DFT results

DFT-LDA predicts that AlBN2 (P3m1) (at 4 GPa) (remark: without LO-TO splitting) has a highest zone-center phonon frequency of 1049 cm⁻¹.

SevenNet-0 (machine-learned potential) gives hexagonal LiMn₆In₃Sb₃ (No. 187) a formation energy of 0.0 eV per atom.

DFT (PBEsol) predicts that LiAlTe2 (I-42d) has an elastic Debye temperature of 188.8 K.

WC predicts that hexagonal CeIrAs (No. 194) (same cell size and shape as CeNiAs) has a density of states within about 0.2 eV of the Fermi level of 1.047 states/eV per atom.